Simulation summary

Formula, Case, Method, Remark, Result
AlMe3 adsorbed on amorphous SiO2 with 4.1 Si-CH3 per nm², "molecular adsorption, coverage 0.69 nm⁻²", ωB97M-V//r²SCAN+rVV10, "not checked against measurements; one small patch, and a learned potential made the glass; at best metastable, as a reacted form is lower in r2SCAN+rVV10", E_ads (vs. ½ Al2Me6) -0.37 eV
S/Mo(110), "sulfur in the energetically favored site, area density 1.8 nm⁻²", r²SCAN+rVV10 on rescaled rev-vdW-DF2 geometries, the same calculation in rev-vdW-DF2 missed its lab check on pure metals, "adsorption energy Ead of sulfur with μ_S = E(H2S) − E(H2) (gas-phase molecules, Ead < 0 exothermic) -3.24 eV"